Calculated properties

Within HSE06, the O_C defect near the polar-face SiO2/4H-SiC interface (6.2 Å into the 4H-SiC from interface 2, the C face, (000-1), of 4H-SiC against SiO2, at a site bonded to 4 Si) (remark: one site in one model; this method missed its lab check; includes rebonding) is found to have a vertical level above valence band of 4H-SiC (charge +2 to +1) of 2.57 eV, a relaxation energy after the vertical transition (charge +2 to +1) of 0.48 eV, a vertical level above valence band of 4H-SiC (charge +1 to +2) of 1.36 eV, a relaxation energy after the vertical transition (charge +1 to +2) of 0.72 eV and a mass-weighted displacement ΔQ between the charge states (+2/+1) of 2.5 amu^½ Å.